Calculated properties

Compound  Space group  Case  Functional  Remark  Result
Zr5Tl  Cmmm  +0.8% biaxial strain in the (010) plane  DFT-r2SCAN  -  cell volume per atom 23 Å³/atom
ordered Sr0.75Ca0.25Se  Pm-3m, cubic  [110], [001] shear strain component = +3.38%  DFT-r2SCAN  -  calculated minimum direct energy gap 2.570 eV
TaRuCu4  F-43m, cubic  -  optB86b-vdW  -  calculated bandgap energy 0.0 eV
HfPdGa  P-62m, hexagonal  -  MACE-MPA-0 (machine-learned potential)  doubtful: it relaxed to a cell whose proportions differ from the given one's by over 8%  isotropic shear modulus μ (Hill approximation) 51.61 GPa; E_VRH 138.6 GPa; second-order elastic constant C11 233.4 GPa; second-order elastic constant C12 110.7 GPa; second-order elastic constant C13 129.9 GPa; second-order elastic constant C33 148.2 GPa